HSE06 ΔSCF on r²SCAN+rVV10 geometries gives an N atom (in C7H12NOZr; bonded to 2 C and Zr, and to Ga of the surface) of the adsorbed product of the step O-Zr(C5H5)(NMe2)2* + H2O → O-Zr(C5H5)(NMe2)(OH)* + HNMe2 (earlier: ZrCp(NMe2)3 binds at O-H and loses NMe2 as HNMe2) on amorphous InGaZnO4 with 6.9 OH per nm² (coverage 0.86 per nm²) (remark: its lab check passed, but had no case like this; one small patch, and a learned potential made the glass; the surface is metastable, as it has a lower form; the product may have lower forms) a N 1s binding energy (referenced to the vacuum level of the adsorbate-free surface, calibrated to one measured line) of 403.47 eV.
PBEsol ΔSCF on HSE06 geometries gives an added N atom (bonded to 2 H at 1.01 Å and 1 Si at 1.70 Å; 2.0 Å into the amorphous SiO2 from the interface) at a Si dangling bond (backed by two O and one Si) with added NH2 (charge 0; 1.7 Å into the amorphous SiO2 from the interface) in a stack of (110)Si/SiO2 structure (remark: atoms' shifts narrowly missed their lab check; one small model of the interface) a Si-VBM-referenced N 1s binding energy Eb with single-line calibration to experiment of 397.88 eV.
r²SCAN ΔSCF on r²SCAN+rVV10 geometries gives an N atom (in H8NSi3; bonded to 3 Si) of reacted trisilylamine (split into ClH8NSi3 (with Cl from the slab, with no bond to the surface) and H (on Ge)) on chlorine-passivated Si0.5Ge0.5(100)-2×1 surface (one Cl on each dimer atom) (areal coverage of 0.82 per square nanometer) (remark: its lab check passed, but had no case like this; one random arrangement of the alloy; other products may be lower) a N 1s binding energy (referenced to the vacuum level of the adsorbate-free surface, calibrated to one measured line) of 403.24 eV.
r²SCAN ΔSCF on r²SCAN+rVV10 geometries predicts that an N atom (bonded to 2 C and Ta, and to Ir of the surface; one of 2 alike) of intact adsorbed Ta(NtBu)(NEt2)3 on Ir(111) (clean surface) (areal coverage of 0.63 per square nanometer) (remark: its lab check passed, but had no case like this) has a N 1s core-level binding energy (CLBE, Fermi-level reference, aligned to one measured peak) of 397.99 eV.
r²SCAN ΔSCF on r²SCAN+rVV10 geometries gives an N atom (in N2, which has no bond to the surface; bonded to N; one of 2 alike) of reacted N2O (split into N2 (with no bond to the surface) and O (on Si)) on Si(110) surface with each outermost Si atom capped by one H atom (areal coverage of 0.80 per square nanometer) (remark: other products may be lower; less sure, as electrons probably drifted into a level that the hole pulls down; a charge-transfer final state, so the main line may lie higher) a N 1s binding energy (referenced to the vacuum level of the adsorbate-free surface, calibrated to one measured line) of 406.02 eV.
PBEsol ΔSCF on r²SCAN+rVV10 geometries predicts that an N atom (bonded to 2 C and Sn; one of 2 alike) of intact adsorbed Sn(NMe2)4 on bare monoclinic HfO2(-111) (coverage 0.76 per nm²) (remark: its lab check passed, but had no case like this) has a N 1s binding energy (referenced to the vacuum level of the adsorbate-free surface, calibrated to one measured line) of 402.61 eV.
HSE06 ΔSCF on r²SCAN+rVV10 geometries gives a surface N atom (bonded to 2 Si, and to Zr of the adsorbate; level with the adsorbate-free surface's top heavy atom; one of 2 alike) beside reacted ZrCl4 (split into Cl2Zr (on N and Si) and 2 × Cl (on Si)) on clean β-Si3N4(10-10) slab (areal coverage of 0.76 per square nanometer) (remark: its lab check passed, but had no case like this; other products may be lower) a N 1s binding energy (referenced to the vacuum level of the adsorbate-free surface, calibrated to one measured line) of 403.26 eV and a binding energy offset of the nitrogen 1s photoemission peak from the substrate's own peak of -0.33 eV.
PBEsol ΔSCF on r²SCAN+rVV10 geometries predicts that an N atom (in C2H7NOSb; bonded to 2 C and Sb; accepting an H bond from O) of the adsorbed product of the step O-Sb(NMe2)2* + H2O → O-Sb(NMe2)(OH)* + HNMe2 (earlier: Sb(NMe2)3 binds at O-H and loses NMe2 as HNMe2) on (101) face of alpha-cristobalite SiO2 carrying 4.9 hydroxyls per square nanometre as single silanols (areal coverage of 0.61 per square nanometer) (remark: its lab check passed, but had no case like this; the product may have lower forms; less sure, as electrons probably drifted into a level that the hole pulls down) has a N 1s binding energy (referenced to the vacuum level of the adsorbate-free surface, calibrated to one measured line) of 404.78 eV.
r²SCAN ΔSCF on r²SCAN+rVV10 geometries predicts that an N atom (bonded to 2 C and Si; N-C 1.48 Å, N-Si 1.77 Å) of intact adsorbed SiH2(NEt2)2 on 1 ML H(fcc)/Ru(0001) (areal coverage of 0.63 per square nanometer) (remark: its lab check passed, but had no case like this; at best metastable, as a reacted form is lower) has a N 1s core-level binding energy (CLBE, Fermi-level reference, aligned to one measured peak) of 398.09 eV.
RPBE ΔSCF on r²SCAN+rVV10 geometries gives a surface N atom (bonded to 5 Ti, and to Si of the adsorbate; 0.1 Å above the adsorbate-free surface's top heavy atom) beside the adsorbed product of the step SiCl3* → SiCl2* + Cl* (earlier: Si2Cl6 dissociates at its bond to SiCl3; SiCl3 = trichlorosilyl) on bare TiN(100) (coverage 0.86 per nm²) (remark: its lab check passed, but had no case like this; the program warned about the relaxation's electronic state; the product may have lower forms) a N 1s core-level binding energy (CLBE, Fermi-level reference, aligned to one measured peak) of 397.27 eV and a binding energy offset of the nitrogen 1s photoemission peak from the substrate's own peak of 0.05 eV.
r²SCAN ΔSCF on r²SCAN+rVV10 geometries predicts that a surface N atom (bonded to 3 Ga, and to O of the adsorbate; 0.1 Å below the adsorbate-free surface's top heavy atom) beside intact adsorbed O3 on clean GaN(10-10) slab (areal coverage of 1.01 per square nanometer) (remark: its lab check passed, but had no case like this; at best metastable, as a reacted form is lower) has a N 1s binding energy (referenced to the vacuum level of the adsorbate-free surface, calibrated to one measured line) of 403.46 eV, a binding energy offset of the nitrogen 1s photoemission peak from the substrate's own peak of 1.67 eV, an initial-state contribution to the N 1s core-level shift relative to the substrate peak of 1.15 eV and a screening component of the substrate-referenced nitrogen 1s binding-energy shift of 0.52 eV.
r²SCAN ΔSCF on r²SCAN+rVV10 geometries gives an N atom (in C11H25HfN3; bonded to 2 C and Hf) of reacted HfCp(NMe2)3 (turned into C11H25HfN3 (with H2 from the slab, on O)) on hydroxylated β-Ga2O3(010), with 5.8 terminal OH and 5.8 bridging OH per nm² (coverage 0.73 per nm²) (remark: its lab check passed, but had no case like this; other products may be lower) a N 1s binding energy (referenced to the vacuum level of the adsorbate-free surface, calibrated to one measured line) of 403.06 eV.
PBEsol ΔSCF on r²SCAN+rVV10 geometries predicts that an N atom (bonded to 2 C and Hf; one of 2 alike) of intact adsorbed Hf(NMe2)4 on clean GaAs(110) slab (areal coverage of 0.74 per square nanometer) (remark: its lab check passed, but had no case like this) has a N 1s binding energy (referenced to the vacuum level of the adsorbate-free surface, calibrated to one measured line) of 403.30 eV.
HSE06 ΔSCF on r²SCAN+rVV10 geometries gives an N atom (bonded to 2 C, and to In of the surface) of intact adsorbed pyridine on clean InP(110) slab (areal coverage of 0.68 per square nanometer) (remark: its lab check passed, but had no case like this; less sure, as electrons probably drifted into a level that the hole pulls down) a N 1s binding energy (referenced to the vacuum level of the adsorbate-free surface, calibrated to one measured line) of 404.79 eV.
PBEsol ΔSCF on r²SCAN+rVV10 geometries gives an N atom (in a molecule with no bond to the surface; bonded to 2 N; accepting an H bond from O) of intact adsorbed benzotriazole on α-Al2O3 (0001) (hydroxylated, bridging OH: 15.3 nm⁻²) (areal coverage of 0.73 per square nanometer) (remark: its lab check passed, but had no case like this) a N 1s binding energy (referenced to the vacuum level of the adsorbate-free surface, calibrated to one measured line) of 404.95 eV.
PBEsol ΔSCF on r²SCAN+rVV10 geometries gives a surface N atom (bonded to H and 3 Ta, and to Hf of the adsorbate; 0.1 Å above the adsorbate-free surface's top heavy atom; one of 2 alike) beside the adsorbed product of the step N-H* + Hf(NMe2)4 → N-Hf(NMe2)3* + HNMe2 on θ-TaN(0001), with a full layer of NH in the places of the next N (areal coverage of 1.12 per square nanometer) (remark: its lab check passed, but had no case like this; an idealized termination; the program warned about the relaxation's electronic state; the slab is probably too thin, so it may be 0.4 eV off; the product may have lower forms) a N 1s core-level binding energy (CLBE, Fermi-level reference, aligned to one measured peak) of 397.10 eV and a binding energy offset of the nitrogen 1s photoemission peak from the substrate's own peak of -1.12 eV.
r²SCAN ΔSCF predicts that an N atom (bonded to 3 Ti at 2.07 to 2.24 Å and 2 Hf at 2.09 to 2.23 Å; 0.0 Å from the defect's centre; 1.5 Å outside the electrode's outer plane that the polarization points towards) at an O vacancy (1.5 Å outside the electrode's outer plane that the polarization points towards) in a stack of orthorhombic Hf0.5Zr0.5O2 between TiN(111) electrodes with 5.6 more O per nm² (remark: atoms' shifts narrowly missed their lab check; one small model of the interface; the oxide has a head-to-head domain wall; includes a wider rearrangement of the stack; atoms move off their sites) has a N 1s XPS peak position in binding energy (EF = 0, calibrated to one measured peak) of 397.19 eV and a N 1s core-electron binding energy (CEBE) minus its mean inside the electrode without the defect of 0.22 eV.
PBEsol ΔSCF on r²SCAN+rVV10 geometries predicts that an N atom (bonded to 2 C and Zr, and to Zr of the surface; one of 2 alike) of intact adsorbed Zr(NMe2)4 on hydroxylated monoclinic ZrO2(-111) surface (4.5 bridging OH/nm²) (areal coverage of 0.75 per square nanometer) (remark: its lab check passed, but had no case like this; a bond of the surface opens) has a N 1s binding energy (referenced to the vacuum level of the adsorbate-free surface, calibrated to one measured line) of 402.57 eV.
r²SCAN ΔSCF on r²SCAN+rVV10 geometries predicts that an N atom (bonded to 2 H and N; donating 2 H bonds to O) of intact adsorbed N2H4 on clean (101) face of TiO2 in the anatase structure (areal coverage of 0.86 per square nanometer) has a N 1s binding energy (referenced to the vacuum level of the adsorbate-free surface, calibrated to one measured line) of 405.08 eV.
PBEsol ΔSCF on r²SCAN+rVV10 geometries predicts that an N atom (bonded to 2 C and Zr, and to Cu of the surface; one of 3 alike) of intact adsorbed ZrCp(NMe2)3 on Cu(111) (clean surface) (areal coverage of 0.67 per square nanometer) (remark: its lab check passed, but had no case like this) has a N 1s core-level binding energy (CLBE, Fermi-level reference, aligned to one measured peak) of 398.58 eV.
r²SCAN ΔSCF on r²SCAN+rVV10 geometries predicts that an N atom (in H3N2; bonded to H and N, and to 2 In of the surface) of the adsorbed product of the step OH* + N2H4 → NHNH2* + H2O on In2O3(111) (bixbyite, hydroxylated, bridging OH: 3.4 nm⁻²) (areal coverage of 0.56 per square nanometer) (remark: the product may have lower forms) has a N 1s binding energy (referenced to the vacuum level of the adsorbate-free surface, calibrated to one measured line) of 403.30 eV.
HSE06 ΔSCF on r²SCAN+rVV10 geometries predicts that a surface N atom (bonded to Al, and to C of the adsorbate; 0.2 Å below the adsorbate-free surface's top heavy atom) beside reacted CF2 (split into C (on Al and N) and 2 × F (on Al)) on AlN(0001), with three F for every four top Al atoms (coverage 1.00 per nm²) (remark: its lab check passed, but had no case like this; the slab has an unscreened polarization field; the slab's own field lowers the top's lines by roughly 0.55 eV against the substrate's; other products may be lower) has a N 1s binding energy (referenced to the vacuum level of the adsorbate-free surface, calibrated to one measured line) of 406.37 eV and a binding energy offset of the nitrogen 1s photoemission peak from the substrate's own peak of 2.89 eV.
PBEsol ΔSCF on r²SCAN+rVV10 geometries gives an N atom (in NH; bonded to H, and to 2 Ge of the surface) of reacted NH (inserted into a surface Ge-Ge bond) on Ge(100)-p(2×2) (clean, buckled dimers) (areal coverage of 0.78 per square nanometer) (remark: other products may be lower) a N 1s binding energy (referenced to the vacuum level of the adsorbate-free surface, calibrated to one measured line) of 401.96 eV.
r²SCAN ΔSCF on r²SCAN+rVV10 geometries gives an N atom (in C6H18N3Ti; bonded to 2 C and Ti, and to Ti of the surface; one of 2 alike) of reacted TiCp(NMe2)3 (split into C6H18N3Ti (on Si and Ti) and C5H5 (on Ti)) on clean C54-TiSi2(001) (areal coverage of 0.64 per square nanometer) (remark: its lab check passed, but had no case like this; the thin slab distorts; the surface is metastable, as it has a lower form; other products may be lower) a N 1s core-level binding energy (CLBE, Fermi-level reference, aligned to one measured peak) of 398.35 eV.